DFT results

## the aqueous cleavage of the Si-Ge bond of SiH2(GeH3)-GeH3 (a cluster model of SiGe) by F⁻, 6 further explicit waters, etchant at 1 mol/L, associative path
ωB97M-V/SMD//B3LYP-D4 results
remark: this method missed its lab check; no saddle was found, so a constrained structure stands in for it
ΔG of TS2 vs. separated reactants (Si–Ge cleavage, 25 °C): 66.4 kJ mol⁻¹
G_rel of the 3rd TS (Si-O bond-forming step, T = 25 °C, zero at separated reactants): 67.0 kJ mol⁻¹

## ruthenium (P6₃/mmc, hexagonal), cleavage through a sheet of Au on Ru sites in the (0001) plane, Au areal density 3.95 nm⁻², i.e. 1 per 4 in-plane primitive cells, uncharged cell, interlayer spacing 2.13 Å at the cut
r²SCAN+rVV10 on r²SCAN geometries results
remark: the same calculation in r2SCAN missed its lab check
relaxed ΔW_sep per Au atom (bulk-to-surface E_seg, negative if embrittling): -1.71 eV
change in relaxed work of separation ΔW_sep/W_sep,0 relative to the pure crystal: -16.5 %

## the reaction 5 TiF4(g) + 16 Si2Cl6(g) → Ti5Si3(s) + 19 SiCl4(g) + 10 SiCl2F2(g)
RPBE//rev-vdW-DF2 results
remark: this method missed its lab check, putting depositions too far uphill
ΔE_rxn (electronic): -2.53 eV
reaction free energy at 200 °C with each gas at 1 bar: -6.81 eV
reaction free energy at 300 °C with each gas at 1 bar: -7.59 eV
reaction free energy at 400 °C with each gas at 1 bar: -8.35 eV

## the gas-phase ligand exchange MoH2(EtCp)2 + Al(CH3)3 → MoH(EtCp)2(CH3) + AlH(CH3)2
transition-state theory with Eckart tunneling on PBE0-D3(BJ)//ωB97X-D3(BJ) results
remark: not checked against measurements
log₁₀ of the rate coefficient in cm³ molecule⁻¹ s⁻¹ at 100 °C in the high-pressure limit: -35.9
log₁₀ of the rate coefficient in cm³ molecule⁻¹ s⁻¹ at 200 °C in the high-pressure limit: -31.7
log₁₀ of the rate coefficient in cm³ molecule⁻¹ s⁻¹ at 300 °C in the high-pressure limit: -28.9
log₁₀ of the rate coefficient in cm³ molecule⁻¹ s⁻¹ at 400 °C in the high-pressure limit: -26.9

## titanium (P6₃/mmc, hexagonal), Znᵢ diffusion
optB86b-vdW on r²SCAN geometries results
remark: not checked against measurements; activation energies built on it missed their lab check
3D migration barrier: 0.47 eV
E_m for the direct interstitial mechanism, solute never residing on a host site: 0.10 eV

## Mo((CH3)3CN)2Cl2 adsorbed on Mo(110) precovered with 3.4 C2H5 per nm², 1.75 nm² of surface per periodic cell
rev-vdW-DF2 results
remark: it may split as it lands
shortest bond from adsorbate Mo to surface Mo: 2.51 angstrom
d_min(N–Mo), adsorbate N to surface Mo: 2.01 angstrom
d_min(Cl–Mo), adsorbate Cl to surface Mo: 2.61 angstrom
longest C-C bond length in the adsorbate: 1.54 angstrom
d(Mo–N) in the adsorbate: 1.95 angstrom
r_max(C–N), adsorbate-internal bonds: 1.49 angstrom

## zinc-blende gallium arsenide, titanium dopant on a gallium site (TiGa), charge -1, spin 1, about Td symmetry, nucleus: Ti with 4 As at 2.54 Å, part of the defect and with the most spin
DD-PBE0 on HSE06 geometries results
remark: transition-metal guests' couplings missed their lab check; the orbital term is left out, and may be large
⁴⁷Ti anisotropic hyperfine coupling b (A∥ = a + 2b): 0.00 MHz

## wurtzite aluminum nitride, interstitial cobalt atom (Coᵢ), +1 charge state with 2 unpaired e⁻
r²SCAN results
Co–N distance to the 3 nearest N neighbors: 2.07 angstrom
force constant k of the Co–N stretch (3 nearest N atoms): 7.3 eV/Å²
Co–Al distance to the 3 nearest Al neighbors: 2.21 angstrom
force constant k of the Co–Al stretch (3 nearest Al atoms): 9.2 eV/Å²
Co–N distance (4th to 6th nearest N atoms): 2.34 angstrom
Co–N stretching force constant for the 4th to 6th nearest N atoms: 0.9 eV/Å²

## non-crystalline In–Ga–Zn oxide with [In]:[Ga]:[Zn] = 4:1:1, O atom (bonded to 2 In and 1 Zn; 3.49 Å from the defect) at interstitial H (charge -1; as H on metal; nearest metals In at 1.8 Å, Zn at 2.0 Å, In at 2.6 Å, Ga at 3.0 Å and Ga at 3.2 Å)
LAK on r²SCAN geometries results
remark: such values missed their lab check; a learned potential made the glass; usually not the lowest form at this charge
NQCC C_Q for ¹⁷O: 5.12 MHz

## layered hexagonal (held flat) AlN with Zn on 8.33% of the cation sites and Hf on 8.33% of the cation sites, clamped to the wurtzite phase's (0001) plane at 0% biaxial strain, one quasi-random Al40Zn4Hf4N48 cell
HSE06 on r²SCAN+rVV10 geometries results
remark: not checked against measurements
VBM relative to the wurtzite film's VBM (anion-aligned): 0.97 eV
conduction band offset (this phase's CBM minus the wurtzite film's, aligned on the anions): 0.50 eV

## bare Ir(111) surface, band of the bend of CH bonded to two C, Ir and Ru (the 3rd highest in wavenumber of 3 such; 2 modes per cell) at the reacting site after the step Ru(EtCp)2 → C14H17Ru* + H* (Ru(EtCp)2 dissociates at a C-H bond of an ethyl's CH3), cell covering 1.0 square nanometres
r²SCAN+rVV10 results
remark: not checked against measurements; the product may have lower forms
absolute IR intensity A per cell (E-field perpendicular to the surface): 130 km/mol

## amorphous indium gallium oxide with an atomic In:Ga ratio of 1:2, Ga atom (bonded to 4 O; 2.48 Å from the defect) at interstitial H (charge -1; as a hydroxyl; nearest metals Ga at 2.4 Å, Ga at 2.5 Å, Ga at 2.8 Å, In at 2.9 Å and In at 3.2 Å)
r²SCAN results
remark: such values missed their lab check; a learned potential made the glass; metals trap two of the electrons, and in HSE06 such forms are almost never as stable as charge +1; includes a lasting rearrangement of the glass; the sign means little, as η is near 1
C_Q(⁷¹Ga): -14.6 MHz
electric-field-gradient (EFG) asymmetry η: 0.99